Relaxed structures from a DFT study of interstitial C near the interface of Al2O3 on 4H-SiC(0001)

They can include metastable forms and reference structures, such as a clean host or a free molecule. Learned potentials proposed many of the starting structures, and made any amorphous part.

A periodic cell (Al50C76H4O81Si75, charge -4), relaxed in r2SCAN:
286
Lattice="11.0974 0 0 -0.4268 11.0892 0 0.2194 0.2714 24.2736" pbc="T T T"
C 8.144 0.801 0.113
C 4.263 4.402 0.132
C 6.463 6.681 0.242
C 0.416 8.196 0.182
C 0.041 0.1 0.3
C 5.164 1.495 0.35
C 10.295 3.06 0.293
C 7.304 3.734 0.259
C 3.442 7.434 0.341
C 8.663 8.926 0.287
C 5.623 9.649 0.255
C 2.55 10.448 0.299
C 2.134 2.328 0.385
C 1.236 5.23 0.385
C 9.427 5.973 0.452
Si 6.474 0.255 0.826
Si 8.574 2.507 0.806
Si 5.58 3.258 0.818
Si 4.721 6.163 0.767
Si 1.711 7.01 0.834
Si 6.871 8.416 0.809
Si 3.905 9.143 0.757
Si 8.968 10.693 0.834
Si 3.465 1.058 0.945
Si 2.62 4.045 0.942
Si 7.694 5.452 0.901
Si 0.85 9.875 0.876
Si 0.417 1.832 0.954
Si 9.9 7.696 0.968
Si 10.672 4.735 1.069
C 4.729 6.199 2.738
C 6.891 8.432 2.745
C 6.451 0.304 2.762
C 3.437 1.062 2.815
C 0.456 1.795 2.836
C 8.572 2.512 2.762
C 5.578 3.264 2.762
C 2.592 4.025 2.829
C 7.709 5.466 2.81
C 1.728 6.963 2.78
C 9.86 7.701 2.846
C 3.869 9.208 2.759
C 0.88 9.917 2.784
C 9.001 10.673 2.764
C 10.689 4.737 2.911
Si 5.152 7.949 3.334
Si 1.734 0.548 3.414
Si 9.835 1.297 3.415
Si 6.862 2.027 3.375
Si 3.885 2.789 3.414
Si 8.97 4.229 3.438
Si 5.996 4.986 3.396
Si 3.029 5.754 3.397
Si 8.138 7.197 3.408
Si 2.182 8.689 3.383
Si 10.273 9.436 3.41
Si 7.292 10.159 3.377
Si 4.315 10.898 3.388
Si 0.893 3.514 3.459
Si 0.045 6.478 3.454
C 1.742 0.548 5.315
C 9.846 1.295 5.322
C 6.861 2.03 5.298
C 3.88 2.775 5.319
C 0.896 3.507 5.347
C 8.988 4.239 5.338
C 6.005 4.988 5.309
C 3.025 5.736 5.313
C 0.038 6.469 5.346
C 8.142 7.202 5.315
C 5.157 7.943 5.275
C 2.169 8.682 5.304
C 10.277 9.433 5.312
C 7.293 10.158 5.293
C 4.305 10.907 5.301
Si 6.438 0.301 5.909
Si 3.454 1.044 5.919
Si 0.463 1.778 5.935
Si 8.557 2.519 5.937
Si 5.591 3.267 5.923
Si 2.605 4.011 5.936
Si 10.703 4.739 5.944
Si 7.71 5.479 5.932
Si 4.733 6.226 5.918
Si 1.749 6.961 5.936
Si 9.848 7.704 5.927
Si 6.857 8.435 5.913
Si 3.881 9.175 5.907
Si 0.893 9.909 5.923
Si 8.992 10.656 5.923
C 6.433 0.294 7.804
C 3.452 1.043 7.811
C 0.469 1.774 7.826
C 8.557 2.518 7.833
C 5.595 3.268 7.819
C 2.605 4.002 7.832
C 10.706 4.734 7.835
C 7.721 5.484 7.822
C 4.735 6.221 7.822
C 1.749 6.948 7.832
C 9.852 7.704 7.812
C 6.859 8.434 7.813
C 3.879 9.173 7.816
C 0.896 9.902 7.815
C 8.995 10.655 7.813
Si 8.129 0.784 8.442
Si 5.165 1.538 8.428
Si 2.181 2.275 8.447
Si 10.272 3.001 8.443
Si 9.427 5.984 8.449
Si 0.463 8.174 8.449
Si 8.565 8.929 8.444
Si 2.6 10.408 8.444
Si 10.712 11.129 8.436
Si 7.294 3.774 8.471
Si 4.315 4.495 8.452
Si 1.318 5.223 8.466
Si 6.444 6.709 8.461
Si 3.455 7.45 8.456
Si 5.585 9.661 8.459
C 8.112 0.775 10.335
C 5.165 1.547 10.297
C 10.262 2.984 10.325
C 9.444 5.997 10.319
C 6.452 6.703 10.348
C 0.473 8.159 10.34
C 8.565 8.933 10.322
C 2.601 10.414 10.345
C 10.72 11.113 10.321
C 2.189 2.277 10.357
C 7.303 3.791 10.393
C 4.315 4.486 10.353
C 1.316 5.203 10.376
C 3.447 7.443 10.356
C 5.579 9.654 10.368
Si 3.478 1.051 10.947
Si 0.467 1.758 10.905
Si 8.545 2.495 10.906
Si 0.902 9.876 10.948
Si 8.99 10.65 10.919
Si 6.397 0.295 10.979
Si 5.598 3.256 10.961
Si 2.611 3.998 10.964
Si 10.674 4.725 10.955
Si 7.772 5.541 11.042
Si 4.751 6.219 10.956
Si 1.743 6.921 10.975
Si 9.851 7.717 10.964
Si 6.867 8.422 11.008
Si 3.872 9.166 10.966
H 0.499 1.715 12.377
H 4.72 6.196 12.448
O 10.546 4.667 12.536
O 9.074 10.728 12.549
O 6.189 0.365 12.607
O 3.607 1.116 12.609
O 8.435 2.408 12.557
O 5.562 3.156 12.625
O 2.745 4.003 12.64
O 1.831 6.883 12.631
O 9.761 7.885 12.61
O 6.916 8.293 12.604
O 3.769 9.26 12.611
O 0.898 9.678 12.585
O 7.98 5.724 12.661
Al 4.272 10.846 13.523
Al 3.884 2.808 13.63
Al 8.113 7.421 13.577
Al 6.892 2.324 13.741
Al 9.357 4.101 13.708
Al 2.034 8.495 13.692
Al 10.206 9.415 13.713
Al 9.576 1.037 13.762
Al 2.58 5.422 13.958
O 10.34 2.615 14.133
O 10.539 11.134 14.376
O 7.732 3.754 14.546
O 7.964 1.002 14.587
O 5.064 1.815 14.609
O 8.731 8.877 14.609
O 2.739 10.173 14.578
O 2.104 1.779 14.73
O 3.925 4.357 14.744
O 2.912 7.088 14.713
O 0.503 8.744 14.763
Al 1.16 11.122 14.849
O 1.257 4.594 14.929
Al 0.733 2.85 15.036
O 9.761 5.194 15.095
O 5.221 10.35 15.083
O 7.629 6.785 15.221
Al 7.854 5.089 15.771
Al 6.692 11.15 15.778
Al 0.142 5.528 15.989
Al 3.9 9.594 16.08
Al 8.187 8.364 16.244
Al 4.743 1.427 16.296
Al 4.461 4.417 16.447
Al 2.882 7.174 16.491
O 11.087 2.406 16.61
O 1.011 6.913 16.599
Al 0.427 8.643 16.616
O 0.674 10.728 16.569
O 6.255 4.31 16.659
O 6.403 1.367 16.825
O 4.56 7.987 16.789
O 2.353 8.901 16.823
O 7.425 9.99 16.844
O 3.514 11.123 16.966
O 4.015 2.809 17.128
O 9.771 8.536 17.102
O 3.226 5.531 17.232
O 8.802 5.021 17.351
Al 0.306 0.959 17.56
O 0.325 4.737 17.607
Al 6.94 2.87 17.704
Al 10.039 3.573 17.706
O 7.318 7.494 17.674
O 8.639 2.483 17.814
Al 1.988 10.484 17.844
O 1.904 1.133 18.337
Al 5.608 7.744 18.256
Al 1.859 5.212 18.426
Al 8.464 6.374 18.453
Al 3.272 2.196 18.623
O 0.63 9.046 18.592
Al 7.161 10.208 18.641
O 9.813 11.215 18.564
O 5.532 9.516 18.826
Al 9.936 8.967 18.954
O 10.569 2.675 19.215
O 2.301 3.591 19.188
O 7.543 0.683 19.348
Al 9.151 1.4 19.295
O 6.401 3.354 19.278
O 5.425 6.36 19.273
O 2.746 10.084 19.333
O 9.781 7.142 19.352
O 4.591 1.33 19.486
O 8.245 9.235 19.592
O 1.63 6.459 19.661
Al 4.369 10.574 19.707
Al 1.881 8.429 19.797
O 8.024 5.483 19.877
Al 0.937 2.881 20.109
Al 6.251 5.043 20.086
O 3.483 8.12 20.427
Al 5.485 2.482 20.663
O 4.877 4.151 20.883
Al 9.383 6.242 20.931
O 1.321 1.373 20.991
O 10.187 9.702 21.013
O 9.494 1.174 21.195
O 0.671 4.199 21.205
Al 1.406 5.881 21.446
O 1.381 9.067 21.447
Al 8.444 9.216 21.416
O 4.481 10.398 21.442
Al 11.006 0.301 21.504
Al 4.212 7.154 21.626
O 5.917 7.91 21.626
O 10.976 6.89 21.683
O 7.036 2.383 21.845
O 8.419 7.45 21.801
O 4.086 2.214 21.907
O 3.15 5.682 21.851
O 6.678 5.277 21.959
O 7.158 10.337 21.973
O 9.31 4.625 22.057
Al 2.991 9.455 22.053
Al 8.067 0.943 22.312
Al 2.558 1.431 22.324
Al 3.919 4.1 22.392
Al -0.038 8.554 22.446
Al 7.678 3.975 22.551
Al 6.95 6.877 22.563
Al 5.569 9.476 22.562
Al 10.877 4.113 22.773
O 0.449 0.553 23.141
O 2.585 10.966 23.087
O 2.193 2.936 23.206
C 3.852 8.258 23.199
O 9.359 9.287 23.153
O 1.015 5.355 23.274
H 5.319 1.743 23.531
H 9.716 6.261 23.638

A periodic cell (Al50C76H4O81Si75, charge +2), relaxed in r2SCAN:
286
Lattice="11.0974 0 0 -0.4268 11.0892 0 0.2194 0.2714 24.2736" pbc="T T T"
C 8.163 0.764 0.114
C 5.55 9.602 0.134
C 10.307 3.034 0.205
C 7.304 3.727 0.216
C 4.274 4.421 0.172
C 6.467 6.635 0.22
C 0.058 0.005 0.272
C 5.167 1.499 0.316
C 2.216 2.317 0.349
C 0.424 8.222 0.259
C 8.633 8.884 0.268
C 2.579 10.474 0.263
C 1.27 5.198 0.363
C 9.456 5.96 0.413
C 3.481 7.449 0.411
Si 6.471 0.247 0.804
Si 0.459 1.798 0.825
Si 8.588 2.489 0.795
Si 6.858 8.382 0.793
Si 5.61 3.237 0.856
Si 7.731 5.425 0.901
Si 4.824 6.072 0.863
Si 3.919 9.285 0.906
Si 8.978 10.651 0.86
Si 3.485 1.059 0.993
Si 2.627 4.022 1
Si 10.674 4.694 1.046
Si 1.537 6.955 0.962
Si 9.872 7.678 1.001
Si 0.9 9.893 0.957
C 6.459 0.268 2.719
C 0.484 1.761 2.735
C 8.591 2.494 2.72
C 4.74 6.186 2.741
C 6.888 8.418 2.708
C 9.015 10.641 2.749
C 3.468 1.041 2.832
C 5.598 3.245 2.754
C 2.61 3.998 2.84
C 7.728 5.45 2.784
C 1.738 6.941 2.8
C 9.868 7.684 2.848
C 3.877 9.175 2.763
C 0.914 9.908 2.812
C 10.706 4.711 2.873
Si 1.754 0.545 3.435
Si 9.863 1.278 3.391
Si 6.887 2 3.373
Si 3.91 2.766 3.447
Si 0.899 3.476 3.45
Si 8.986 4.207 3.438
Si 6.03 4.958 3.419
Si 3.041 5.717 3.439
Si 8.146 7.183 3.417
Si 5.183 7.928 3.376
Si 2.18 8.678 3.439
Si 10.288 9.42 3.436
Si 7.307 10.139 3.385
Si 4.337 10.894 3.424
Si 0.028 6.445 3.484
C 1.757 0.542 5.313
C 9.87 1.283 5.287
C 6.879 2.009 5.276
C 3.901 2.761 5.321
C 0.907 3.486 5.323
C 9.002 4.226 5.317
C 6.021 4.976 5.3
C 3.04 5.722 5.315
C 0.052 6.452 5.344
C 8.152 7.194 5.302
C 5.172 7.932 5.275
C 2.188 8.668 5.314
C 10.295 9.421 5.312
C 7.307 10.144 5.279
C 4.323 10.886 5.302
Si 6.458 0.286 5.926
Si 3.468 1.032 5.94
Si 0.476 1.766 5.947
Si 8.579 2.502 5.933
Si 5.612 3.249 5.934
Si 2.616 3.99 5.947
Si 7.729 5.47 5.937
Si 4.75 6.213 5.939
Si 9.861 7.696 5.943
Si 6.876 8.426 5.932
Si 3.898 9.162 5.941
Si 0.907 9.905 5.946
Si 9.009 10.65 5.929
Si 10.716 4.718 5.954
Si 1.762 6.946 5.961
C 6.448 0.286 7.808
C 3.47 1.036 7.817
C 0.484 1.769 7.824
C 8.577 2.508 7.817
C 5.616 3.259 7.813
C 2.619 3.993 7.824
C 10.722 4.726 7.829
C 7.741 5.481 7.81
C 4.752 6.218 7.82
C 1.764 6.943 7.836
C 9.868 7.701 7.812
C 6.873 8.429 7.815
C 3.892 9.168 7.828
C 0.914 9.898 7.824
C 9.009 10.653 7.809
Si 5.182 1.531 8.439
Si 10.288 2.994 8.448
Si 4.332 4.489 8.446
Si 10.726 11.127 8.445
Si 8.142 0.782 8.452
Si 2.196 2.268 8.457
Si 7.32 3.771 8.458
Si 1.335 5.217 8.466
Si 9.445 5.98 8.452
Si 6.465 6.702 8.467
Si 3.47 7.444 8.47
Si 0.479 8.172 8.464
Si 8.58 8.927 8.451
Si 5.598 9.654 8.475
Si 2.615 10.408 8.469
C 8.119 0.78 10.349
C 5.183 1.549 10.311
C 10.278 2.986 10.328
C 4.334 4.487 10.336
C 9.465 6.001 10.319
C 8.577 8.938 10.327
C 10.731 11.117 10.324
C 2.203 2.28 10.364
C 7.333 3.798 10.364
C 1.339 5.206 10.364
C 6.473 6.699 10.353
C 3.462 7.442 10.367
C 0.491 8.165 10.357
C 5.585 9.648 10.381
C 2.615 10.426 10.376
Si 0.481 1.761 10.914
Si 8.558 2.506 10.903
Si 5.635 3.271 10.912
Si 10.703 4.731 10.945
Si 9.001 10.659 10.916
Si 6.404 0.286 10.999
Si 3.493 1.074 10.978
Si 2.631 4.004 10.951
Si 7.798 5.537 11.037
Si 4.77 6.215 10.958
Si 1.758 6.918 10.976
Si 9.865 7.723 10.968
Si 6.878 8.42 11.009
Si 3.876 9.163 10.981
Si 0.909 9.887 10.963
H 0.516 1.704 12.389
O 10.618 4.699 12.529
H 4.736 6.186 12.45
O 6.161 0.309 12.627
O 8.433 2.47 12.564
O 5.643 3.23 12.583
O 2.785 4.03 12.629
O 1.849 6.877 12.643
O 9.76 7.907 12.623
O 6.918 8.284 12.608
O 3.721 9.261 12.644
O 0.882 9.701 12.614
O 9.092 10.754 12.552
O 3.636 1.182 12.661
O 8.034 5.691 12.673
Al 4.069 2.98 13.545
Al 4.219 10.853 13.484
Al 9.362 4.167 13.641
Al 8.136 7.437 13.553
Al 9.574 1.09 13.746
Al 2.03 8.509 13.68
Al 10.168 9.476 13.676
Al 6.924 2.432 13.769
Al 2.555 5.472 13.917
O 10.335 2.667 14.111
O 10.463 11.152 14.449
O 7.968 1.078 14.595
O 5.184 2.048 14.641
O 7.763 3.814 14.61
O 8.717 8.93 14.611
O 3.962 4.475 14.694
O 2.717 10.177 14.658
O 2.839 7.133 14.764
O 0.483 8.825 14.793
O 1.282 4.58 14.947
Al 1.07 11.049 14.916
O 2.011 1.668 14.966
Al 0.709 2.83 15.038
O 9.769 5.299 15.024
O 7.606 6.862 15.235
O 5.089 10.617 15.223
Al 7.958 5.191 15.728
Al 6.705 11.251 15.775
Al 0.147 5.528 15.941
Al 3.781 9.674 16.134
Al 4.763 1.357 16.204
Al 8.118 8.421 16.186
Al 4.467 4.434 16.373
Al 2.837 7.207 16.528
O 10.905 2.423 16.602
Al 0.368 8.641 16.589
O 6.251 4.436 16.747
O 0.949 6.927 16.658
O 0.554 10.669 16.69
O 4.527 8.062 16.785
O 6.412 1.413 16.913
O 2.291 8.924 16.95
O 7.43 10.086 16.864
O 4.052 2.802 17.04
O 9.676 8.449 17.178
O 3.479 11.162 17.183
O 8.934 5.173 17.311
O 3.272 5.561 17.257
Al 0.218 1.005 17.522
O 0.367 4.696 17.575
Al 6.845 2.997 17.663
Al 10.031 3.624 17.719
O 7.307 7.538 17.709
Al 1.826 10.386 18.017
O 8.528 2.688 18.067
Al 5.615 7.843 18.169
Al 1.902 5.096 18.345
Al 8.753 6.651 18.298
O 1.765 1.18 18.42
Al 3.281 2.126 18.46
O 9.638 11.258 18.537
Al 7.132 10.388 18.63
O 0.522 9.11 18.718
O 5.553 9.594 18.763
Al 9.82 9.374 18.867
O 10.625 2.633 19.214
O 2.413 3.546 19.162
O 4.693 1.401 19.372
Al 9.126 1.552 19.396
O 6.266 3.535 19.353
O 5.495 6.46 19.431
Al 4.388 10.73 19.415
O 9.929 7.397 19.482
O 2.687 10.411 19.535
O 7.39 0.859 19.553
O 8.166 9.361 19.593
O 8.262 5.623 19.711
O 1.552 6.217 19.679
Al 6.614 5.17 19.893
Al 1.061 2.761 20.032
Al 0.583 7.745 20.007
O 3.441 8.001 20.011
Al 5.945 2.156 20.445
Al 4.356 6.813 20.775
Al 2.863 9.358 20.896
Al 9.384 6.285 20.976
O 10.15 9.822 20.989
O 1.504 1.358 21.108
O 9.594 1.253 21.244
O 0.72 4.009 21.232
O 4.449 10.289 21.234
O 3.48 5.322 21.44
Al 1.548 5.621 21.423
O 1.256 8.927 21.378
Al 8.472 9.206 21.399
Al 11.118 0.38 21.466
O -0.027 6.731 21.53
O 4.479 2.521 21.614
O 6.49 5.157 21.739
O 8.147 7.425 21.659
O 7.202 2.368 21.802
O 7.189 10.361 21.941
O 9.244 4.696 22.026
O 5.418 7.817 21.956
Al 3.043 1.417 22.134
Al 8.202 0.946 22.377
Al 5.615 9.635 22.397
Al 7.657 3.974 22.531
Al 6.75 6.804 22.544
O 2.74 7.392 22.456
Al 3.999 4.025 22.579
Al 10.828 4.135 22.71
Al 0.01 9.069 22.687
O 9.282 9.094 23.122
O -0.023 10.983 23.101
O 2.788 11.016 23.073
O 2.65 2.822 23.161
O 1.198 5.228 23.22
H 5.357 1.765 23.497
C 3.256 7.561 23.487
H 9.742 6.303 23.601

A periodic cell (Al50C76H4O81Si75, charge +1, net moment 1 μB), relaxed in r2SCAN:
286
Lattice="11.0974 0 0 -0.4268 11.0892 0 0.2194 0.2714 24.2736" pbc="T T T"
C 8.18 0.765 0.117
C 10.326 3.036 0.202
C 7.321 3.727 0.22
C 4.292 4.43 0.177
C 6.483 6.639 0.213
C 0.458 8.216 0.234
C 5.585 9.613 0.173
C 5.185 1.505 0.323
C 8.661 8.882 0.265
C 2.607 10.48 0.283
C -0.348 11.09 0.264
C 2.232 2.32 0.358
C 1.29 5.199 0.353
C 9.474 5.96 0.405
C 3.461 7.44 0.381
Si 6.489 0.248 0.812
Si 0.477 1.798 0.821
Si 8.607 2.491 0.791
Si 4.802 6.123 0.836
Si 6.882 8.384 0.793
Si 5.621 3.248 0.855
Si 7.744 5.432 0.893
Si 1.66 6.965 0.883
Si 3.942 9.245 0.917
Si 0.926 9.886 0.946
Si 8.997 10.65 0.854
Si 3.503 1.058 0.995
Si 2.643 4.029 0.996
Si 10.701 4.704 1.035
Si 9.914 7.677 0.985
C 6.474 0.276 2.728
C 0.497 1.761 2.735
C 8.606 2.498 2.72
C 4.753 6.196 2.734
C 6.906 8.419 2.712
C 9.029 10.643 2.747
C 3.483 1.049 2.838
C 5.612 3.252 2.757
C 2.624 4.005 2.84
C 7.742 5.455 2.781
C 1.753 6.945 2.773
C 9.888 7.687 2.837
C 3.892 9.186 2.784
C 0.928 9.909 2.808
C 10.723 4.715 2.866
Si 1.768 0.545 3.429
Si 9.877 1.28 3.386
Si 6.9 2.008 3.372
Si 3.922 2.774 3.445
Si 0.914 3.481 3.442
Si 9.003 4.213 3.429
Si 6.038 4.97 3.408
Si 3.051 5.733 3.425
Si 8.165 7.187 3.409
Si 5.194 7.932 3.374
Si 2.194 8.671 3.43
Si 10.305 9.42 3.427
Si 7.32 10.142 3.381
Si 4.349 10.899 3.426
Si 0.059 6.453 3.463
C 1.767 0.545 5.313
C 9.88 1.285 5.287
C 6.891 2.014 5.278
C 3.911 2.766 5.323
C 0.918 3.489 5.321
C 9.014 4.23 5.314
C 6.032 4.982 5.297
C 3.051 5.728 5.311
C 0.065 6.455 5.335
C 8.165 7.197 5.299
C 5.184 7.936 5.278
C 2.197 8.67 5.314
C 10.306 9.424 5.309
C 7.318 10.148 5.28
C 4.334 10.892 5.308
Si 6.469 0.29 5.923
Si 3.478 1.037 5.937
Si 0.487 1.769 5.942
Si 8.59 2.506 5.929
Si 5.622 3.255 5.93
Si 2.626 3.996 5.941
Si 10.727 4.724 5.945
Si 7.74 5.474 5.93
Si 4.76 6.217 5.933
Si 9.874 7.697 5.935
Si 6.888 8.429 5.927
Si 3.907 9.166 5.937
Si 0.917 9.906 5.942
Si 9.02 10.652 5.925
Si 1.771 6.95 5.955
C 6.456 0.289 7.808
C 3.476 1.039 7.818
C 0.491 1.772 7.824
C 8.585 2.511 7.816
C 5.623 3.263 7.812
C 2.625 3.997 7.823
C 10.73 4.729 7.826
C 7.748 5.483 7.807
C 4.759 6.221 7.819
C 1.77 6.946 7.835
C 9.876 7.703 7.81
C 6.882 8.432 7.814
C 3.899 9.171 7.829
C 0.92 9.901 7.824
C 9.017 10.656 7.809
Si 8.149 0.784 8.45
Si 5.188 1.534 8.438
Si 10.295 2.997 8.445
Si 4.337 4.492 8.443
Si 9.452 5.983 8.448
Si 8.588 8.929 8.448
Si 10.733 11.129 8.444
Si 2.202 2.272 8.455
Si 7.327 3.774 8.454
Si 1.342 5.221 8.463
Si 6.471 6.704 8.463
Si 3.476 7.447 8.468
Si 0.485 8.175 8.462
Si 5.605 9.656 8.473
Si 2.621 10.411 8.468
C 8.122 0.781 10.348
C 5.186 1.551 10.311
C 10.281 2.988 10.327
C 4.337 4.489 10.335
C 9.469 6.004 10.318
C 6.478 6.7 10.35
C 8.581 8.94 10.327
C 10.735 11.119 10.327
C 2.206 2.283 10.364
C 7.337 3.8 10.363
C 1.341 5.209 10.363
C 3.465 7.444 10.368
C 0.493 8.166 10.358
C 5.588 9.649 10.38
C 2.617 10.428 10.378
Si 0.484 1.764 10.915
Si 8.56 2.506 10.902
Si 5.638 3.273 10.91
Si 10.706 4.733 10.943
Si 9.004 10.66 10.917
Si 6.405 0.287 11.001
Si 3.495 1.076 10.978
Si 2.633 4.008 10.95
Si 7.801 5.539 11.034
Si 4.774 6.218 10.957
Si 1.761 6.921 10.977
Si 9.867 7.725 10.972
Si 6.881 8.421 11.006
Si 3.879 9.165 10.983
Si 0.911 9.887 10.969
H 0.518 1.711 12.39
H 4.744 6.187 12.448
O 10.616 4.698 12.527
O 6.155 0.309 12.629
O 8.429 2.465 12.562
O 5.641 3.234 12.581
O 2.783 4.035 12.63
O 1.843 6.879 12.645
O 9.754 7.909 12.628
O 6.915 8.28 12.605
O 3.726 9.264 12.644
O 0.878 9.694 12.618
O 9.084 10.755 12.554
O 3.635 1.186 12.662
O 8.034 5.69 12.671
Al 4.066 2.987 13.545
Al 4.208 10.851 13.486
Al 9.358 4.174 13.642
Al 8.127 7.434 13.56
Al 9.563 1.093 13.748
Al 2.006 8.511 13.697
Al 10.148 9.475 13.694
Al 6.918 2.433 13.771
Al 2.542 5.473 13.928
O 10.326 2.67 14.112
O 10.449 11.154 14.453
O 7.956 1.078 14.596
O 5.18 2.059 14.642
O 7.759 3.816 14.604
O 8.691 8.925 14.619
O 3.954 4.476 14.698
O 2.698 10.169 14.656
O 2.814 7.132 14.771
O 0.458 8.832 14.812
Al 1.054 11.048 14.94
O 1.999 1.668 14.965
Al 0.698 2.829 15.046
O 1.268 4.58 14.953
O 9.76 5.306 15.019
O 7.582 6.853 15.232
O 5.064 10.634 15.232
Al 7.942 5.187 15.733
Al 6.691 11.255 15.781
Al 0.131 5.529 15.953
Al 4.75 1.355 16.201
Al 8.07 8.416 16.197
Al 3.755 9.685 16.151
Al 4.465 4.432 16.379
Al 2.819 7.216 16.538
O 10.895 2.423 16.606
Al 0.333 8.641 16.622
O 6.251 4.425 16.743
O 0.929 6.929 16.663
O 0.535 10.685 16.704
O 4.501 8.069 16.783
O 6.399 1.413 16.914
O 7.411 10.089 16.863
O 2.268 8.931 16.951
O 4.054 2.8 17.05
O 3.265 5.558 17.245
O 9.624 8.429 17.184
O 3.42 11.191 17.168
O 8.931 5.184 17.305
Al 0.199 1.012 17.547
O 0.366 4.689 17.581
Al 6.834 2.987 17.672
Al 10.023 3.628 17.729
O 7.238 7.535 17.715
Al 1.806 10.372 18.044
O 8.52 2.696 18.074
Al 5.528 7.839 18.225
Al 1.913 5.077 18.343
Al 8.703 6.665 18.293
O 1.745 1.173 18.457
Al 3.286 2.085 18.458
O 9.609 11.256 18.536
Al 7.102 10.386 18.633
O 0.478 9.081 18.669
O 5.521 9.618 18.748
Al 9.786 9.38 18.891
O 10.624 2.618 19.208
O 2.427 3.528 19.154
O 4.673 1.351 19.403
Al 9.109 1.549 19.406
O 6.247 3.505 19.354
O 5.485 6.391 19.428
O 9.893 7.384 19.474
Al 4.353 10.676 19.508
O 7.385 0.858 19.554
O 8.123 9.342 19.593
O 2.652 10.347 19.573
O 8.25 5.594 19.696
O 1.571 6.216 19.66
O 3.553 7.987 19.84
Al 6.608 5.135 19.905
Al 1.071 2.738 20.02
Al 0.532 7.694 19.966
Al 5.922 2.14 20.458
Al 4.372 6.829 20.777
Al 2.857 9.194 20.91
Al 9.38 6.234 20.96
O 10.105 9.855 20.951
O 1.493 1.355 21.118
O 0.741 3.988 21.222
O 9.574 1.267 21.251
O 1.167 8.857 21.271
O 4.424 10.221 21.265
Al 1.543 5.614 21.413
Al 8.452 9.19 21.403
Al 11.097 0.389 21.465
O 3.449 5.409 21.509
O -0.039 6.641 21.485
O 4.456 2.555 21.608
O 6.507 5.123 21.745
O 8.203 7.392 21.67
O 7.176 2.339 21.814
O 5.553 7.791 21.851
O 9.245 4.647 22.012
O 7.165 10.338 21.957
Al 3.029 1.428 22.146
Al 8.183 0.918 22.383
O 2.991 7.864 22.353
Al 5.58 9.583 22.446
Al 7.66 3.938 22.538
Al 6.803 6.771 22.541
Al 3.984 4.056 22.596
Al 10.844 4.133 22.701
Al 0.029 9.068 22.677
O 9.297 9.096 23.111
O -0.02 10.977 23.088
O 2.783 11.051 23.099
O 2.645 2.84 23.168
O 1.208 5.242 23.207
C 3.679 8.104 23.345
H 5.368 1.768 23.504
H 9.759 6.301 23.592
